## isolated slab with 6 metal-atom layers built from bulk P42/nmc ZrO₂ in the (101) orientation, Si-doped, 1 Si for Zr per 91 Å² cell, dopants in the second cation plane, bare, 1 × 2 lateral supercell, indexing cell 3.6 × 3.6 × 5.2 Å
r2SCAN+rVV10 results
remark: not checked against measurements
average effective coordination number of Si: 4.0
mean silicon bond length ⟨d⟩: 1.676 Å
average Bader effective charge of Si: 3.20 e
average bond vector change in regions remote from the dopants: 0.04 Å